Simulation summary

non-crystalline In–Ga–Zn oxide with [In]:[Ga]:[Zn] = 3:1:2, O atom (bonded to 1 In, 1 Ga and 1 Zn; 3.69 Å from the defect) at an O vacancy (charge 0; the missing O was bonded to 3 In; nearest metals In at 1.3 Å, In at 1.9 Å, In at 2.6 Å, In at 3.6 Å and Zn at 3.8 Å) by LAK on r2SCAN geometries (remark: such values missed their lab check; a learned potential made the glass) -> ¹⁷O NMR quadrupolar coupling parameter C_Q -4.17 MHz
GeAsSe (Pnna), interstitial C by HSE06 hybrid DFT -> d$_{min}$(C–As), q = +1 1.97 Å, d$_{min}$(C–Ge), q = 0 1.99 Å, d$_{min}$(C–As), q = -2 1.99 Å
perovskite SrTiO3, (111) film at -3% biaxial strain, space group C2/m, pseudocubic axes a ≤ b ≤ c by PBEsol on r2SCAN+rVV10 geometries (remark: this method missed its lab check) -> ε$_{∞}$ along a 6.25, high-frequency dielectric constant along b 6.35, cc component of the high-frequency dielectric tensor ε$_{∞}$ 6.35
(111) surface of silicon with every outermost atom terminated by a single fluorine atom, etch step (*Si)SiF3 + H2O(g) → *SiH + SiF3(OH)(g) (H2O breaking the last Si-Si back bond; once the site has reacted with 2 F2), supercell cross-section 1.15 nm² by RPBE//r2SCAN+rVV10 (remark: not checked against measurements; an adsorbed atom starts beneath the surface; may include the relief of strain in an etched pit; other bonds change too) -> ΔE (separated reactants → separated products) -2.05 eV, energy of reaction from infinitely separated reactants to surface-bound products prior to desorption -1.85 eV, desorption energy of the gas-phase product -0.20 eV
Si$_{0.5}$Ge$_{0.5}$(100)-(2×1) with one H per dimer atom, etch step (*Ge)Ge(OH)3 + H2O(g) + H2O(g) → *GeH + Ge(OH)4(g) + H2O(g) (H2O breaking the last Ge-Ge back bond, with a second H2O as the proton's relay; once the site has reacted with 2 H2O), 1.22 nm^2 surface supercell by rev-vdW-DF2//r2SCAN+rVV10 (remark: r2SCAN+rVV10 missed its lab check on barriers; a higher saddle may lie on the way; a lower path may exist; one random arrangement of the alloy) -> intrinsic barrier from the adsorbed state 1.70 eV, transition state energy with respect to the separated reactants 0.73 eV, barrier for the reverse step, starting from the adsorbed products 1.23 eV
a single Ru adatom on Ru(0001) with a quarter monolayer of C by RPBE (remark: not checked against measurements; the adatom is metastable, as it's lower once it enters or rearranges the surface; it may sink or react before it hops; the added element's arrangement is assumed) -> adatom migration barrier for hopping in the most favorable direction 1.062 eV
copper (Cu) (Fm$\bar{3}$m, no. 225), Cu-site Mo at the (111) ESF by RPBE on r2SCAN geometries (remark: not checked against measurements) -> segregation energy at the site closest to the fault plane (negative = bound) 0.011 eV, segregation energy at the lowest-energy site near the fault (negative = bound) -0.001 eV
tetragonal (P42/nmc) Hf0.5Zr0.5O2 with La on 3.12% of the cation sites, Al on 3.12% of the cation sites and compensating vacancies on 1.56% of the O sites, stress-free, one quasi-random Hf15Zr15LaAlO63 cell by r2SCAN+rVV10 (remark: the tetragonal cell is distorted, and is tetragonal only on average) -> effective number of nearest neighbors of La 8.9, average bond length of La 2.517 Å, effective number of nearest neighbors of Hf 6.8, average bond length of Hf 2.143 Å, effective number of nearest neighbors of Zr 6.5, average bond length of Zr 2.139 Å
Si-terminated hexagonal MoSi$_{2}$(10$\bar{1}$1) with adsorbed MoCl$_{3}$ by rev-vdW-DF2 (remark: the surface itself rearranges; some starts fell apart, so it may be short-lived) -> ΔE$_{ZPE}$ upon adsorption 0.03 eV, total net Bader charge summed over the adsorbate atoms -1.02 e, Δφ on adsorption at 1.07 nm² per adsorbate 0.39 eV, wavenumber of the stiffest harmonic adsorbate mode 325 cm-1
I transfer from adsorbed SiHI$_{3}$ to the Ni/Si-terminated NiSi(010) surface (unit cell with b < a < c) to give SiHI$_{2}$* and I* by r2SCAN+rVV10//rev-vdW-DF2 (remark: the same calculation in rev-vdW-DF2 missed its lab check; a reactant or product has no intact minimum) -> E$_{a}$,app (from the gas-phase reactant) -2.52 eV
clean RuO$_{2}$(110), surface Ru atom (bonded to 6 O; 1.1 Å below the surface's top heavy atom; one of 6 alike) by r2SCAN ΔSCF on r2SCAN+rVV10 geometries (remark: its calibration, in a metal, may not carry over) -> Ru 3d5/2 BE (vs. E$_{F}$, one-point calibration to experiment) 281.12 eV
the gas-phase reaction MgCl(NHMe) → MgCl + NHMe by PBE0-D3(BJ) -> interatomic distance from magnesium to the nitrogen atom of the leaving ligand in the reactant 1.878 Å, total Wiberg-Mayer bond order to the dissociating ligand 0.42, relaxed force constant of the bond that breaks 284 N/m, total Bader charge of the departing ligand in the reactant complex -0.83 e, bond snapping energy (electronic, unrelaxed fragments) 295 kJ/mol